Relaxed structures from a DFT study of these cases:
- N on Si's site with added H near the interface of Si3N4 on Si(001)
- N on Si's site near the interface of Si3N4 on Si(001)

They can include metastable forms and reference structures, such as a clean host or a free molecule. Learned potentials proposed many of the starting structures, and made any amorphous part.

A periodic cell (H19N73Si162, charge +2), relaxed in HSE06:
254
Lattice="11.5491 0 0 0 11.5491 0 0.5542 0.4135 28.1478" pbc="T T T"
N 6.867 3.525 0.037
Si 6.562 8.939 0.041
N 11.413 5.005 0.109
N 6.545 10.627 0.121
H 0.085 5.981 0.258
N 4.046 3.943 0.465
N 4.154 0.213 0.572
Si 9.709 0.444 0.808
Si 9.929 4.537 0.984
Si 9.724 8.464 0.964
Si 2.492 3.461 1.148
Si 5.646 3.794 1.218
Si 2.547 11.515 1.24
Si 2.82 7.714 1.358
Si 5.639 11.4 1.415
Si 5.216 7.821 1.563
Si 9.964 2.35 2.227
Si 2.128 5.649 2.358
Si 9.774 6.374 2.375
Si 5.89 5.795 2.523
Si 9.635 10.189 2.494
Si 5.988 1.903 2.581
Si 2.165 9.63 2.594
Si 2.268 1.798 2.709
Si 5.72 9.665 2.943
Si 8.034 2.137 3.735
Si 0.18 6.03 3.711
Si 0.197 2.124 3.798
Si 7.883 6.029 3.781
Si 0.094 9.856 3.788
Si 3.968 5.751 3.898
Si 7.832 9.823 3.97
Si 4.145 1.909 4.064
Si 3.842 9.715 4.236
Si 0.173 4.083 5.122
Si 7.929 4.055 5.127
Si 0.156 0.2 5.211
Si 7.895 0.247 5.242
Si 0.152 7.891 5.163
Si 4.043 3.905 5.309
Si 3.945 7.674 5.331
Si 7.861 7.856 5.261
Si 4.001 0.102 5.507
Si 9.822 4.029 6.537
Si 9.804 0.152 6.632
Si 2.056 4.003 6.568
Si 6.017 4.003 6.566
Si 2.009 7.81 6.623
Si 5.933 7.802 6.608
Si 9.804 7.812 6.604
Si 2.005 0.174 6.701
Si 6.011 0.157 6.696
Si 9.803 2.13 7.947
Si 2.029 2.129 7.993
Si 5.971 2.122 7.987
Si 2.041 5.895 7.972
Si 5.963 5.895 7.972
Si 9.802 5.885 7.999
Si 2.05 9.731 7.978
Si 5.972 9.719 7.977
Si 9.798 9.737 7.988
Si 3.999 2.124 9.296
Si 7.89 2.128 9.34
Si 3.999 5.923 9.285
Si 4.009 9.711 9.285
Si 11.686 2.129 9.371
Si 7.853 5.883 9.367
Si 11.724 5.869 9.389
Si 7.864 9.699 9.371
Si 11.717 9.708 9.383
Si 4.005 11.674 10.546
Si 7.882 0.165 10.616
Si 11.703 0.159 10.641
Si 3.986 4.043 10.683
Si 4.002 7.8 10.706
Si 7.829 3.997 10.802
Si 11.737 3.995 10.825
Si 7.852 7.769 10.768
Si 11.72 7.769 10.773
Si 2.123 11.672 11.932
Si 5.908 11.684 11.895
Si 9.786 11.655 11.981
Si 5.814 4.012 12.146
Si 9.783 4.051 12.128
Si 2.119 7.761 12.139
Si 5.889 7.754 12.121
Si 9.783 7.753 12.123
Si 2.18 4.013 12.188
Si 5.683 1.971 13.34
Si 9.793 2.04 13.28
Si 2.051 9.797 13.315
Si 5.975 9.807 13.262
Si 2.32 1.963 13.377
Si 9.783 9.738 13.351
Si 5.837 5.873 13.646
Si 9.781 5.905 13.622
Si 2.143 5.892 13.678
N 4.009 1.837 14.45
Si 7.752 2 14.528
Si 4.032 10.066 14.507
Si 11.805 1.998 14.595
Si 7.855 9.73 14.672
Si 11.692 9.772 14.706
H 4.016 2.742 14.93
Si 7.792 5.854 14.955
Si 11.74 5.926 15.011
Si 3.999 6.014 15.248
Si 3.989 0.478 15.872
Si 7.871 11.714 15.914
Si 4.09 8.313 15.962
Si 11.603 11.719 16.012
Si 7.823 3.736 16.07
Si 11.718 3.782 16.085
Si 7.758 7.892 16.167
Si 11.813 7.995 16.251
H 9.601 9.833 17.12
Si 1.955 0.318 17.338
Si 6.021 0.263 17.294
Si 9.675 0.685 17.294
Si 9.778 3.14 17.281
Si 9.728 8.346 17.32
Si 5.87 8.613 17.422
Si 2.329 8.741 17.363
Si 3.966 4.342 17.452
Si 6.181 3.248 17.698
Si 1.747 3.337 17.776
N 5.924 10.245 18.078
N 2.146 10.329 18.196
N 6.277 1.585 18.443
N 1.606 1.674 18.467
N 2.753 7.455 18.491
N 5.613 7.486 18.723
N 9.795 4.006 18.86
N 1.27 4.58 18.937
H 11.567 7.234 18.86
H 6.512 10.245 18.915
N 6.683 4.373 18.96
H 6.433 6.968 19.013
N 4.004 5.084 19.229
Si 4.155 6.91 19.367
N 11.165 9.913 19.4
Si 9.951 11.17 19.405
Si 1.341 7.38 19.496
Si 9.847 8.738 19.626
Si 8.244 4.088 19.69
Si 1.277 10.204 19.746
Si 11.29 4.265 19.77
Si 0.791 1.389 20.052
N 8.795 10.097 20.14
N 10.69 0.892 20.215
Si 6.431 1.7 20.215
Si 5.403 4.298 20.176
Si 2.387 4.927 20.258
H 10.066 1.649 20.471
N 1.676 8.776 20.482
N 7.831 2.641 20.612
N 0.522 2.956 20.649
N 5.112 2.719 20.683
N 1.716 6.38 20.784
N 1.622 11.566 20.782
H 4.037 10.329 20.852
N 9.309 7.775 20.982
H 6.162 8.717 21.004
N 8.402 5.063 21.102
N 4.121 7.141 21.12
N 10.947 5.076 21.276
N 6.004 0.579 21.49
Si 2.564 7.763 21.501
N 5.755 5.159 21.595
H 6.53 5.807 21.555
Si 8.379 9.236 21.611
N 3.11 4.401 21.738
Si 9.604 6.173 21.703
N 6.648 9.252 21.717
N 4.01 10.421 21.867
Si 11.26 3.497 22.049
Si 8.328 3.593 22.002
Si 4.903 1.801 22.157
Si 4.273 5.723 22.199
Si 2.671 11.492 22.223
N 3.188 1.598 22.332
Si 5.72 10.59 22.297
N 9.802 2.764 22.366
H 11.597 8.795 22.53
Si 2.523 3.123 22.805
H 11.028 11.578 22.81
N 11.316 7.964 23.036
N 2.421 8.1 23.087
N 0.847 3.065 23.203
N 8.987 9.546 23.234
N 9.297 6.429 23.426
N 8.02 3.811 23.7
N 5.456 2.03 23.807
Si 9.833 8.091 23.839
N 2.106 10.858 23.784
N 10.902 11.534 23.818
N 8.239 0.948 23.865
Si 9.129 2.411 23.903
N 4.234 5.955 23.893
Si 1.122 7.438 23.923
N 6.074 10.826 23.998
N 1.388 5.797 24.076
H 4.439 7.933 24.237
Si 9.243 11.084 24.194
N 3.114 3.542 24.331
Si 2.678 9.269 24.302
Si 6.606 0.882 24.453
H 0.632 5.287 24.526
Si 8.406 5.327 24.489
Si 2.846 5.205 24.745
N 4.311 8.843 24.666
Si 12.014 2.761 24.834
Si 0.813 11.556 24.773
N 7.053 6.293 24.886
Si 5.503 5.645 25.015
N 10.309 2.534 25.054
Si 4.477 2.792 25.061
N 1.415 8.454 25.3
Si 5.573 9.772 25.287
N 1.317 1.499 25.523
N 10.112 8.411 25.551
N 5.236 4.144 25.776
N 11.969 4.103 25.89
N 8.812 10.836 25.86
N 9.127 4.884 26.015
N 11.91 10.726 26.143
N 6.583 1.005 26.19
Si 10.33 3.733 26.249
N 3.936 1.731 26.307
N 6.99 8.836 26.28
Si 11.675 9.052 26.253
Si 6.778 7.071 26.444
Si 8.827 9.225 26.36
N 2.826 5.333 26.479
N 4.753 10.578 26.512
N 5.197 6.518 26.554
Si 2.321 1.718 26.944
Si 5.043 0.628 27.002
H 4.048 10.033 26.987
Si 8.003 11.932 27.043
Si 4.451 5.059 27.069
Si 1.431 4.572 27.164
H 10.285 3.236 27.625
Si 8.587 5.076 27.685
N 7.793 6.577 27.691
Si 12.001 11.079 27.826
N 9.035 1.317 27.913
N 2.077 3.182 27.937
N 11.603 9.256 28.016
N 2.038 11.888 27.998
H 7.763 2.973 28.134
H 8.386 7.307 28.073
H 2.994 8.308 28.076
N 8.845 8.993 28.064

A periodic cell (H19N73Si162, charge +1, net moment 1 μB), relaxed in HSE06:
254
Lattice="11.5491 0 0 0 11.5491 0 0.5542 0.4135 28.1478" pbc="T T T"
N 6.87 3.526 0.034
Si 6.562 8.941 0.039
N 11.415 5.005 0.107
N 6.547 10.628 0.116
H 0.098 5.977 0.266
N 4.051 3.939 0.46
N 4.16 0.22 0.568
Si 9.71 0.447 0.807
Si 9.931 4.541 0.986
Si 9.724 8.465 0.966
Si 2.498 3.459 1.145
Si 5.65 3.796 1.217
Si 2.554 11.518 1.237
Si 2.833 7.718 1.354
Si 5.646 11.406 1.411
Si 5.226 7.825 1.566
Si 9.97 2.355 2.227
Si 2.142 5.651 2.35
Si 9.784 6.379 2.378
Si 5.901 5.797 2.521
Si 9.643 10.193 2.491
Si 5.998 1.908 2.581
Si 2.182 9.637 2.588
Si 2.279 1.801 2.707
Si 5.732 9.674 2.94
Si 8.043 2.145 3.737
Si 0.2 6.038 3.702
Si 0.211 2.135 3.794
Si 7.892 6.036 3.784
Si 0.115 9.872 3.776
Si 3.979 5.757 3.895
Si 7.843 9.832 3.972
Si 4.155 1.917 4.064
Si 3.855 9.726 4.233
Si 0.196 4.095 5.117
Si 7.945 4.064 5.131
Si 0.191 7.906 5.141
Si 0.179 0.211 5.206
Si 7.912 0.255 5.245
Si 4.06 3.914 5.311
Si 3.964 7.684 5.324
Si 7.876 7.865 5.264
Si 4.018 0.112 5.508
Si 9.848 4.041 6.53
Si 9.83 0.163 6.624
Si 2.076 4.015 6.573
Si 6.032 4.015 6.571
Si 2.036 7.826 6.623
Si 5.942 7.815 6.611
Si 9.85 7.827 6.566
Si 2.026 0.188 6.704
Si 6.026 0.169 6.701
Si 9.836 2.141 7.939
Si 2.053 2.141 8.002
Si 5.99 2.133 7.993
Si 2.071 5.912 7.974
Si 5.979 5.909 7.978
Si 9.856 5.918 7.967
Si 2.082 9.745 7.983
Si 5.986 9.732 7.983
Si 9.847 9.735 7.958
Si 4.022 2.138 9.312
Si 7.925 2.143 9.326
Si 4.016 5.928 9.31
Si 7.912 5.939 9.313
Si 4.029 9.745 9.315
Si 7.917 9.691 9.322
Si 11.711 2.137 9.381
Si 0.208 5.88 9.391
Si 0.198 9.721 9.382
Si 4.021 0.16 10.595
Si 7.947 11.69 10.552
Si 11.752 0.164 10.652
Si 4.005 4.043 10.717
Si 7.915 4.067 10.721
Si 4.014 7.819 10.719
Si 0.245 4.008 10.833
Si 7.874 7.793 10.758
Si 11.742 7.782 10.773
Si 6.002 11.694 11.837
Si 2.136 0.185 12.001
Si 5.934 4.12 12.043
Si 9.816 11.659 11.964
Si 9.824 4.07 12.11
Si 5.908 7.805 12.126
Si 9.8 7.769 12.121
Si 2.129 7.776 12.156
Si 2.202 3.974 12.252
Si 6.135 2.078 13.089
Si 9.854 2.051 13.256
Si 2.058 9.816 13.327
Si 5.967 9.863 13.275
Si 9.787 9.753 13.352
Si 2.245 1.97 13.562
Si 5.863 5.905 13.626
Si 9.798 5.914 13.615
Si 2.152 5.892 13.678
Si 7.911 2.029 14.52
Si 4.022 10.102 14.546
Si 11.732 1.989 14.616
H 4.315 2.35 14.588
Si 7.851 9.753 14.671
Si 11.687 9.779 14.715
N 3.458 1.87 14.873
Si 7.805 5.872 14.948
Si 11.745 5.918 15.017
Si 4.006 5.997 15.237
Si 4.07 8.303 15.949
Si 7.812 11.741 15.907
Si 3.817 0.493 15.954
Si 11.553 11.712 16.046
Si 7.829 3.755 16.066
Si 11.695 3.773 16.097
Si 7.74 7.909 16.16
Si 11.796 7.989 16.25
H 9.595 9.834 17.14
Si 5.921 0.288 17.267
Si 9.612 0.682 17.31
Si 9.76 3.145 17.294
Si 9.709 8.343 17.319
Si 1.912 0.267 17.381
Si 3.946 4.308 17.416
Si 5.839 8.619 17.412
Si 2.307 8.721 17.371
Si 6.166 3.246 17.68
Si 1.733 3.309 17.775
N 5.904 10.257 18.053
N 2.095 10.281 18.238
N 6.255 1.588 18.436
N 1.571 1.652 18.49
N 2.73 7.441 18.504
N 5.593 7.494 18.724
H 6.563 10.272 18.836
N 9.782 4.003 18.878
N 1.259 4.555 18.945
H 11.544 7.211 18.87
N 6.673 4.366 18.954
H 6.417 6.981 19.011
N 3.992 5.074 19.226
Si 4.139 6.897 19.362
N 11.12 9.903 19.432
Si 9.909 11.163 19.416
Si 1.317 7.358 19.506
Si 9.81 8.727 19.626
Si 8.227 4.081 19.692
Si 11.28 4.253 19.777
Si 1.233 10.174 19.773
Si 0.757 1.373 20.062
N 8.748 10.082 20.142
N 10.654 0.876 20.239
Si 6.411 1.695 20.201
Si 5.387 4.291 20.161
Si 2.387 4.911 20.247
H 10.034 1.644 20.468
N 1.63 8.747 20.511
N 7.811 2.634 20.617
N 5.094 2.712 20.679
N 0.496 2.94 20.661
N 1.704 6.354 20.789
N 1.584 11.546 20.802
H 4.015 10.306 20.855
N 9.287 7.765 20.993
H 6.149 8.724 20.995
N 8.383 5.055 21.109
N 4.106 7.129 21.121
N 10.932 5.069 21.284
N 5.987 0.572 21.484
H 6.515 5.795 21.544
Si 2.545 7.737 21.505
N 5.743 5.144 21.589
Si 8.354 9.225 21.616
N 3.099 4.388 21.74
Si 9.588 6.162 21.705
N 6.624 9.235 21.734
N 3.992 10.413 21.869
Si 8.307 3.585 22.005
Si 4.888 1.794 22.148
Si 11.242 3.492 22.055
Si 4.263 5.71 22.192
Si 2.652 11.482 22.221
N 3.173 1.587 22.334
Si 5.703 10.585 22.292
N 9.784 2.762 22.375
H 11.591 8.771 22.507
Si 2.508 3.115 22.802
H 11.021 11.575 22.809
N 11.309 7.959 23.042
N 2.416 8.085 23.093
N 0.833 3.061 23.209
N 8.973 9.539 23.238
N 9.289 6.423 23.43
N 8.004 3.806 23.708
N 5.446 2.025 23.8
Si 9.825 8.085 23.837
N 2.098 10.848 23.79
N 10.894 11.529 23.817
N 8.23 0.942 23.864
Si 9.115 2.408 23.909
N 4.228 5.946 23.889
Si 1.113 7.431 23.927
N 6.061 10.823 23.996
N 1.379 5.79 24.083
H 4.435 7.931 24.233
Si 9.235 11.079 24.19
N 3.103 3.534 24.33
Si 2.671 9.26 24.301
Si 6.596 0.878 24.446
H 0.623 5.277 24.529
Si 8.398 5.323 24.489
Si 2.841 5.197 24.741
N 4.304 8.836 24.672
Si 12.003 2.754 24.837
Si 0.805 11.548 24.772
N 7.046 6.29 24.885
Si 5.496 5.641 25.011
N 10.297 2.528 25.061
Si 4.471 2.787 25.054
N 1.409 8.447 25.305
Si 5.566 9.77 25.285
N 1.309 1.492 25.524
N 10.107 8.406 25.552
N 5.231 4.138 25.771
N 11.962 4.093 25.898
N 8.808 10.833 25.859
N 9.124 4.885 26.015
N 11.903 10.721 26.144
N 6.581 1.004 26.184
N 3.933 1.726 26.301
Si 10.321 3.729 26.252
N 6.986 8.834 26.279
Si 11.67 9.047 26.255
Si 6.771 7.069 26.442
Si 8.824 9.222 26.358
N 2.823 5.326 26.477
N 4.753 10.576 26.514
N 5.192 6.513 26.552
Si 2.318 1.713 26.941
Si 5.044 0.628 26.998
H 4.045 10.033 26.987
Si 8.002 11.931 27.037
Si 4.449 5.053 27.064
Si 1.429 4.566 27.164
H 10.271 3.239 27.63
Si 8.589 5.079 27.686
N 7.79 6.577 27.688
Si 12.001 11.077 27.826
N 9.035 1.315 27.908
N 2.079 3.177 27.936
N 11.604 9.253 28.017
N 2.04 11.884 27.996
H 7.767 2.974 28.132
H 8.379 7.31 28.072
H 3.009 8.314 28.071
N 8.844 8.992 28.063

A periodic cell (H19N73Si162, charge +1, net moment 1 μB), relaxed in HSE06:
254
Lattice="11.5491 0 0 0 11.5491 0 0.5542 0.4135 28.1478" pbc="T T T"
N 6.866 3.523 0.035
Si 6.561 8.936 0.038
N 11.411 5.002 0.105
N 6.544 10.623 0.118
H 0.091 5.975 0.263
N 4.045 3.939 0.463
N 4.153 0.211 0.57
Si 9.708 0.442 0.808
Si 9.928 4.536 0.984
Si 9.722 8.461 0.963
Si 2.491 3.46 1.148
Si 5.645 3.793 1.218
Si 2.547 11.513 1.239
Si 2.822 7.713 1.36
Si 5.639 11.399 1.413
Si 5.218 7.82 1.563
Si 9.963 2.349 2.228
Si 2.129 5.648 2.36
Si 9.775 6.373 2.376
Si 5.89 5.793 2.524
Si 9.636 10.187 2.493
Si 5.988 1.903 2.582
Si 2.167 9.631 2.595
Si 2.268 1.798 2.708
Si 5.721 9.666 2.942
Si 8.033 2.139 3.737
Si 0.182 6.031 3.714
Si 0.198 2.126 3.8
Si 7.882 6.029 3.784
Si 0.097 9.858 3.789
Si 3.969 5.753 3.901
Si 7.832 9.825 3.97
Si 4.145 1.911 4.066
Si 3.844 9.717 4.237
Si 0.176 4.085 5.126
Si 7.93 4.056 5.131
Si 0.158 0.202 5.213
Si 7.896 0.248 5.244
Si 0.157 7.895 5.165
Si 4.045 3.906 5.314
Si 3.948 7.677 5.334
Si 7.86 7.858 5.263
Si 4.003 0.104 5.51
Si 9.824 4.031 6.541
Si 9.806 0.156 6.633
Si 2.059 4.005 6.575
Si 6.018 4.005 6.573
Si 2.014 7.813 6.629
Si 5.933 7.806 6.615
Si 9.806 7.818 6.599
Si 2.008 0.177 6.706
Si 6.011 0.16 6.701
Si 2.032 2.13 8.002
Si 5.973 2.123 7.996
Si 9.805 2.132 7.951
Si 2.046 5.897 7.98
Si 5.965 5.898 7.98
Si 9.805 5.896 7.995
Si 2.055 9.735 7.986
Si 5.972 9.724 7.985
Si 9.8 9.74 7.986
Si 4.002 2.126 9.309
Si 7.894 2.131 9.347
Si 4.003 5.92 9.3
Si 4.012 9.723 9.302
Si 11.688 2.132 9.378
Si 7.862 5.89 9.367
Si 11.723 5.875 9.389
Si 7.871 9.707 9.372
Si 11.716 9.715 9.384
Si 7.882 0.167 10.626
Si 11.708 0.161 10.649
Si 4.008 11.683 10.573
Si 3.99 4.04 10.703
Si 4.005 7.804 10.712
Si 7.833 4.006 10.801
Si 11.741 4.004 10.825
Si 7.857 7.777 10.768
Si 11.721 7.777 10.772
Si 5.92 11.713 11.918
Si 2.116 11.699 11.953
Si 9.789 11.666 11.989
Si 9.786 4.045 12.13
Si 2.117 7.767 12.142
Si 5.897 7.761 12.124
Si 9.786 7.758 12.127
Si 2.17 3.997 12.196
Si 5.833 3.994 12.152
Si 9.796 2.044 13.303
Si 2.059 9.806 13.315
Si 5.97 9.817 13.264
Si 2.31 1.973 13.421
Si 5.695 1.981 13.388
Si 9.785 9.745 13.355
Si 5.842 5.868 13.631
Si 9.786 5.902 13.62
Si 2.15 5.889 13.664
N 4.003 1.83 14.47
Si 7.76 2.006 14.521
Si 4.034 10.078 14.523
Si 11.801 2.001 14.587
Si 7.852 9.737 14.674
Si 11.698 9.777 14.707
Si 7.794 5.847 14.95
H 4.014 2.732 14.963
Si 11.75 5.92 15.006
Si 4.006 5.985 15.229
Si 3.992 0.484 15.898
Si 7.859 11.724 15.914
Si 4.094 8.298 15.953
Si 11.621 11.726 16.014
Si 7.822 3.729 16.069
Si 11.725 3.775 16.083
Si 7.756 7.888 16.158
Si 11.82 7.991 16.245
H 9.604 9.826 17.123
Si 1.985 0.311 17.335
Si 9.678 0.683 17.28
Si 9.781 3.14 17.27
Si 9.73 8.337 17.309
Si 5.998 11.801 17.293
Si 3.971 4.338 17.433
Si 5.871 8.604 17.421
Si 2.337 8.734 17.362
Si 6.165 3.238 17.68
Si 1.764 3.328 17.762
N 5.955 10.229 18.089
N 2.145 10.316 18.203
N 6.266 1.578 18.444
N 1.62 1.667 18.469
N 2.758 7.452 18.498
N 5.619 7.47 18.723
N 9.798 3.998 18.858
N 1.277 4.568 18.937
H 11.568 7.226 18.861
H 6.623 10.226 18.865
N 6.68 4.362 18.956
H 6.427 6.91 18.964
N 4.004 5.082 19.25
Si 4.159 6.901 19.369
N 11.161 9.904 19.403
Si 9.95 11.164 19.388
Si 1.343 7.373 19.496
Si 9.846 8.729 19.616
Si 8.242 4.077 19.679
Si 1.275 10.193 19.743
Si 11.296 4.256 19.762
Si 0.793 1.382 20.04
N 8.791 10.089 20.129
N 10.69 0.881 20.209
Si 6.426 1.696 20.206
Si 5.404 4.295 20.172
Si 2.396 4.922 20.252
H 10.066 1.647 20.431
N 1.668 8.768 20.49
N 7.83 2.632 20.61
N 0.519 2.944 20.647
N 5.112 2.717 20.688
N 1.717 6.372 20.785
N 1.618 11.558 20.782
H 4.032 10.31 20.854
N 9.311 7.77 20.981
H 6.172 8.735 20.977
N 8.4 5.055 21.095
N 4.123 7.139 21.127
N 10.947 5.068 21.272
N 6.002 0.577 21.491
Si 2.563 7.753 21.499
N 5.757 5.149 21.601
H 6.522 5.808 21.554
Si 8.379 9.232 21.601
N 3.104 4.397 21.745
Si 9.602 6.164 21.694
N 6.648 9.248 21.714
N 4.008 10.415 21.868
Si 11.257 3.489 22.042
Si 8.325 3.587 21.994
Si 4.902 1.798 22.153
Si 4.272 5.716 22.196
Si 2.667 11.487 22.216
N 3.187 1.592 22.335
Si 5.72 10.587 22.29
N 9.799 2.76 22.366
H 11.596 8.778 22.51
Si 2.519 3.119 22.802
H 11.027 11.575 22.807
N 11.315 7.961 23.037
N 2.42 8.093 23.087
N 0.843 3.06 23.202
N 8.985 9.543 23.23
N 9.294 6.424 23.422
N 8.017 3.806 23.697
N 5.454 2.026 23.807
Si 9.829 8.086 23.831
N 2.104 10.853 23.783
N 10.899 11.531 23.815
N 8.237 0.944 23.864
Si 9.125 2.408 23.899
N 4.232 5.949 23.893
Si 1.12 7.435 23.921
N 6.072 10.821 23.995
N 1.384 5.793 24.08
H 4.436 7.93 24.234
Si 9.24 11.08 24.189
N 3.108 3.535 24.333
Si 2.675 9.265 24.297
Si 6.602 0.877 24.448
H 0.627 5.282 24.525
Si 8.404 5.322 24.482
Si 2.844 5.2 24.742
N 4.307 8.837 24.668
Si 12.011 2.756 24.831
Si 0.811 11.551 24.769
N 7.05 6.288 24.884
Si 5.5 5.639 25.013
N 10.305 2.529 25.053
Si 4.474 2.787 25.059
N 1.413 8.451 25.3
Si 5.57 9.768 25.283
N 1.313 1.494 25.522
N 10.109 8.406 25.547
N 5.234 4.138 25.775
N 11.966 4.095 25.891
N 8.81 10.831 25.857
N 9.124 4.88 26.011
N 11.907 10.723 26.141
N 6.581 1 26.187
Si 10.326 3.727 26.246
Si 11.671 9.048 26.25
N 3.934 1.726 26.305
N 6.988 8.831 26.278
Si 6.776 7.067 26.441
Si 8.825 9.221 26.356
N 2.824 5.328 26.478
N 4.753 10.574 26.511
N 5.196 6.512 26.553
Si 2.318 1.714 26.942
Si 5.042 0.624 27
H 4.047 10.029 26.983
Si 8.002 11.927 27.039
Si 4.449 5.054 27.067
Si 1.429 4.567 27.162
H 10.277 3.232 27.623
Si 8.587 5.073 27.683
N 7.793 6.574 27.688
Si 11.999 11.076 27.824
N 9.034 1.312 27.91
N 2.076 3.178 27.936
N 11.601 9.253 28.013
N 2.037 11.884 27.996
H 7.761 2.971 28.133
H 8.384 7.305 28.071
H 2.996 8.308 28.077
N 8.843 8.99 28.061
